DFT results

Q: What does LDA give for the LiTl2TiCl6 (10-10) surface (R-3) (thickness t = 4.0 Å) (remark: doubtful: it includes the strain energy of another functional's geometry)?
A: The surface formation energy is 0.32 J m-2.